DFT (PBEsol) gives Al4In2AsSb5 (P3m1, trigonal) (lattice parameters set to Ga2Al4AsSb5 values) a theoretical band gap of 0.0 eV.

DFT-LDA predicts that MnSi4 (I4/mmm, tetragonal) has a theoretical band gap of 0.0 eV.

r²SCAN+D3(BJ) predicts that SrMg4Sc (F-43m) has a theoretical band gap of 0.0 eV.

hybrid DFT (HSE06) predicts that In4BAs5 (I-4, tetragonal) has a theoretical band gap of 0.9 eV.

hybrid DFT (HSE06) gives MoKCs2Cl6 (Fm-3m, cubic) a theoretical band gap of 3.6 eV.

DFT (PBEsol) gives anatase-type TaNO (biaxial ε_∥ = -3%, (001) plane) a theoretical band gap of 1.8 eV. Measurements on unstrained TaNO (P21/c) find a band gap of 2.5 eV.

hybrid DFT (HSE06) gives CdCa2SO6 (R-3, rhombohedral) a theoretical band gap of 3.8 eV.

hybrid DFT (HSE06) predicts that ZnCd4Se5 (I-4m2, tetragonal) has a theoretical band gap of 1.6 eV.

GW (G0W0 from HSE06) predicts that KB3S5 (P1, triclinic) has a theoretical band gap of 4.7 eV.

GW (G0W0 from PBE) predicts that rock-salt zinc(II) oxide (Fm-3m, cubic) has a theoretical band gap of 2.2 eV. When ZnO (adamantine, P63mc) is measured, the band gap is 3.3 eV (300 K).

DFT-LDA gives CoNbTi4 (P4/mmm, tetragonal) (under +6.75% shear between [001] and [100]) a theoretical band gap of 0.0 eV.

hybrid DFT (HSE06) gives Rh2PtNiAl4 (R-3m) a theoretical band gap of 0.0 eV.

TASK predicts that Fe5Hf (Cmmm, orthorhombic) has a theoretical band gap of 0.0 eV.

GW (G0W0 from r²SCAN) predicts that ScRbO2 (P63/mmc, hexagonal) (at 3 GPa) has a theoretical band gap of 5.6 eV.

DFT (r2SCAN) predicts that AlAgSiSe4 (I-4, tetragonal) (+2% uniaxial deformation along [001]) has a theoretical band gap of 2.3 eV.

HSE03 gives PdMgSrGe2 (I-4m2, tetragonal) a theoretical band gap of 0.0 eV.

RS-DDH predicts that SnSc2SiO7 (Cm, monoclinic) (lattice parameters set to Sc2SnGeO7 values) has a theoretical band gap of 6.7 eV.

hybrid DFT (HSE06) predicts that thortveitite (scandium pyrosilicate) (biaxial ε_∥ = -1.2%, (001) plane) has a theoretical band gap of 6.5 eV.

DFT (PBEsol) gives La4P3Se (I4/mmm, tetragonal) a theoretical band gap of 0.0 eV.

hybrid DFT (HSE06) gives NbHfCo4Si4 (Cmmm, orthorhombic) (lattice parameters set to Co4HfZrSi4 values) a theoretical band gap of 0.0 eV.

PBEsol+DMFT predicts that Ru3W2Ta4 (P-3m1, trigonal) has a theoretical band gap of 0.0 eV.

DFT (r2SCAN) gives InZn3Eu (I4mm, tetragonal) a theoretical band gap of 0.0 eV.

DFT (r2SCAN) predicts that Tl4CdP4S (R3m, rhombohedral) (at 1.5 GPa) has a theoretical band gap of 0.0 eV.

hybrid DFT (HSE06) predicts that Zr2CoSi2 (C2/m) (+1.6% uniaxial strain along [010]) has a theoretical band gap of 0.0 eV.